Calculated properties

With HSE06 on r2SCAN geometries, we obtain for BAs (F-43m) with Si on 6.25% of the B sites (2.3×10²¹ cm⁻³) (periodic array of neutral dopants, at the undoped r2SCAN lattice, no spin-orbit coupling) (remark: this method missed its lab check) a calculated ΔE_g on doping (host-like band edges) of -0.167 eV. With HSE06 hybrid DFT, we obtain for the Ba_{Hf}-V_{O} complex in monoclinic HfO2 (on the O site with 3 Hf neighbours at a mean 2.08 Å, net spin 0 μB at charge +2 and 1 μB at charge +1) (remark: one charge is never the lowest (negative U)) an E(2+/1+) - E_VBM of 1.22 eV and an E_CBM - E(2+/1+) of 4.50 eV. With HSE06 ΔSCF on r2SCAN geometries, we obtain for the Cd_{In}-N_{P} complex in zinc-blende InP (charge -1, atom: In with 1 N at 2.21 Å and 3 P at 2.59 to 2.60 Å, 2.2 Å from the defect) (remark: such values missed their lab check, which had only other elements; one k-point can split like atoms by about 0.3 eV) an In 3d core-electron binding energy shift (ΔCEBE) relative to the pristine lattice of -0.18 eV. Calculations on amorphous Ta50N32O18 with one Ta atom replaced by Li (mean over sites) with PBEsol on r2SCAN geometries (remark: not checked against measurements; a learned potential made the glass; sites were chosen for an easy hop of the host's atom) yield a binding energy to a neighboring Ta vacancy (positive = attractive) of -0.32 eV and an E_a(vacancy hop) − E_a(Ta self-hop), from barrier difference minus vacancy binding of -0.87 eV. Calculations on the splitting of surface-bound SiHCl3 into adsorbed SiHCl2 and one chlorine adatom on the silicon-terminated (112) face of tetragonal WSi2 precovered with 6.4 bromine atoms per square nanometer (1.24 nm² cell) with optB88-vdW//rev-vdW-DF2 (remark: not checked against measurements; the surface itself rearranges; the layer rearranges into a higher form than its reference, and a lower one may exist; the layer has a lower arrangement that the search missed) yield a reaction energy relative to isolated adsorbed species, without coadsorbate interactions of 0.31 eV. With DD-r2SCAN, we obtain for Sn on Zn's site in ZnTe [F-43m] (net spin 0 μB at charge +2 and 1 μB at charge +1) a mass-weighted atomic displacement between the relaxed +2 and +1 charge states of 3.32 amu^½ Å and a maximum ionic displacement between the +2 and +1 charge states of 0.12 Å. Calculations on the V_Si–I complex in Ni3Si (nickel silicide) [Pm-3m, #221] (I next to 12 Ni, including the vacancy's formation, I taken from HI with release of H2, removed Si referred to the pure element) with PBEsol on rescaled r2SCAN geometries (remark: not checked against measurements) yield a heat of solution without zero-point correction of 4.24 eV and a ZPE-corrected solution energy (ZPE from r2SCAN) of 4.26 eV. Calculations on a Ga atom (bonded to 5 O; 3.10 Å from the defect) at an O vacancy (charge 0; the missing O was bonded to 3 Ga and 1 Zn; nearest metals Ga at 1.6 Å, Ga at 1.7 Å, Ga at 2.1 Å, Zn at 2.4 Å and Ga at 3.1 Å) in amorphous oxide of Ga and Zn in the atomic ratio 1:2 with HSE06 on r2SCAN geometries (remark: such values missed their lab check; a learned potential made the glass; the sign means little, as η is near 1) yield a ⁷¹Ga quadrupole coupling constant (C_Q) of -11.6 MHz. With DFT (PBEsol), we obtain for a random distribution of interstitial oxygen in Mo3Al intermetallic [Pm-3n, #223] (12.0 per 100 lattice sites) a shortest O–O distance of 2.35 Å, a minimum interatomic distance r_min for O-Al pairs of 1.74 Å, a minimum interatomic distance r_min for O-Mo pairs of 1.96 Å, a shortest Al–Al distance of 3.49 Å, a minimum interatomic distance r_min for Al-Mo pairs of 2.49 Å and a shortest Mo–Mo distance of 2.27 Å. Calculations on the Tc_{Si} defect in zinc-blende Si0.5Ge0.5 (an ordered alloy, charge 0, spin 1/2, about D2d symmetry, nucleus: Tc with 4 Ge at 2.42 to 2.43 Å, part of the defect and with the most spin) with r2SCAN on HSE06 geometries (remark: not checked against measurements) yield a ⁹⁹Tc nuclear quadrupole coupling constant (NQCC), eQV_zz/h of -32.2 MHz. With r2SCAN+rVV10, we obtain for the reaction PH3(g) + Cl* → PH2* + HCl(g) (exchange with a surface group; the molecule's H atom bonds to the surface group's Cl atom, and the rest of the molecule stays on the surface) at a surface Ga atom on otherwise clean GaAs(111)A-2×2 (a neighbouring As bears H, 1.66 nm² cell) (remark: the saddle may be that of another motion) a change in activation energy on including ZPE, with the adsorbed state as the initial state of -0.09 eV and a difference in zero-point energy between the transition state and the separated reactants of -0.02 eV. Calculations on the Bi_{Si} defect in sinoite (Si2N2O) (net spin 0 μB at charge +1 and 1 μB at charge 0) with HSE06 hybrid DFT (remark: such values missed their lab check) yield a FWHM at 0 K of the luminescence from electron capture by a centre of charge +1 of 0.53 eV and a FWHM at 0 K of the luminescence from hole capture by a centre of charge 0 of 0.52 eV.